{"compound": "GeSi₄Sn₅", "space_group": "#44", "system": "-3% equibiaxial strain in (001), other strain components zero", "method": "WC", "remark": "doubtful: the gap is so narrow that the bands may be crossed or inverted", "computed E_g^dir [eV]": 0.688}